B7N6Sb (R3m) was studied in DFT (PBEsol), where its volume per atom equals 7.5 Å3/atom.